Simulation summary

Calculations on Co2FeLiS4 (C2) with r²SCANh yield a theoretical bandgap of 1.6 eV.
With r²SCAN+U, we obtain for Ba2Co4La2O11 (Cmmm) a net magnetization of 0.0 μ_B/atom.
With r²SCAN+D4, we obtain for Rh2TeBr5 (C2/m) a formation energy per atom of -0.5 eV per atom.
Calculations on As2Ir2K (I4/mmm) with r²SCAN+rVV10 yield a shear elastic modulus of 39 GPa and an elastic modulus of 98 GPa.
Calculations on AuBaGdSe3 (Cmcm) with DFT (r2SCAN) yield a B0 of 49 GPa.
With the Bethe-Salpeter equation (on r²SCAN's bands), we obtain for BaI4Sr (Pca21) a lowest singlet exciton binding energy from the Bethe–Salpeter equation of 0.700 eV, an energy of the first non-dark singlet exciton relative to the lowest singlet of 0.000 meV and a ΔEST of 51.6 meV.
Calculations on Cs2Ni(PO4)(OH) (P21/m) with DFT (r2SCAN) yield an average volume per atom of 17 Å³ per atom.
With r²SCAN+U, we obtain for CoO3Pt (Fdd2) an average volume per atom of 12 Å³ per atom.